When RbAg2AuSe2 (C2/m, no. 12) is calculated with DFT-r2SCAN, the enthalpy of formation is -0.52 eV/atom. We ran DFT-HSE06 on RhNi7 (Fm-3m, no. 225) ((001) biaxial strain, ε = -1.6%) and found that its net spin moment is 0.90 μB per atom.